DFT results

[r2SCAN+rVV10 with HSE06 band edges] BiSbTe3 (space group P2/m, No. 10), Al dopant on a Sb site (Al(Sb)), ordered alloy, chemical potentials referenced to the elemental phases (remark: an unsure finite-size correction; not checked against measurements): defect formation energy at mid-gap = -0.55 eV, equilibrium charge state for a mid-gap Fermi level = 0.00 e